| Formula | Space group | System | Theory | Result |
|---|---|---|---|---|
| SnCa2PBr3 | P4/mmm | - | MACE-MPA-0 (machine-learned potential) | bulk modulus 32 GPa |
| Tl2Au(101) | I4/mcm | 6.8-Å-thick slab | DFT-PBE | WF 3.59 eV |